DFT results

formula & symmetry & case & theory & remark & energy of substitution [eV] \\
\hline
YRu2Zn2C & P4/mmm & N substituting for C, 1 in 4 & DFT-PBEsol & - & -0.6 \\
Zr₂WMo₃ & R-3m, No. 166 & Ti on the W site (Ti_W), 1 out of 4 & PET-MAD-S 1.6 (machine-learned potential) & - & -0.1 \\
Mg2PdGa3 & P63/mmc & Cd substituting for Ga, 1 in 18 & optPBE-vdW & doubtful: it includes the strain energy of another functional's geometry & 0.4 \\
FeSi-type ruthenium monosilicide & P2₁3, No. 198 & Br on the Ru site (Br_Ru), 1 out of 16 & DFT-r2SCAN & - & 6.2 \\
ilmenite-type ZnSnO3 & R-3 & Zr substituting for Zn, 1 in 8 & DFT-PBEsol & - & -3.6 \\
α-BiSeO₃Cl & - & Sb on the Se site (Sb_Se), 1 out of 4 & DFT-r2SCAN & - & -0.1 \\
ScCoBN & P4/nmm & In substituting for Sc, 1 in 8 & MACE-MPA-0 (machine-learned potential) & - & 4.7 \\
MgPt₈ & I4/mmm, No. 139 & Ag on the Pt site (Ag_Pt) (next to 1 Mg and 11 Pt), 1 out of 24 & SOGGA & doubtful: it includes the strain energy of another functional's geometry & 0.5 \\
Li₂MnBr₅ & Cm, No. 8 & Sn on the Mn site (Sn_Mn), 1 out of 4 & DFT-PBEsol & - & 0.2 \\
YSc5AlN7 & Cm & O substituting for N (site 2 of 7), 1 in 14 & SevenNet-0 (machine-learned potential) & - & -2.9 \\
UIrSi₃ & I4mm, No. 107 & Pd on the Ir site (Pd_Ir), 1 out of 5 & PET-OMat-S (machine-learned potential) & - & 1.0 \\
silver thioaluminate (AgAlS₂) & P3m1, No. 156 & Hg on the Al site (Hg_Al), 1 out of 9 & MACE-MPA-0+D3(BJ) (machine-learned potential) & - & 3.3 \\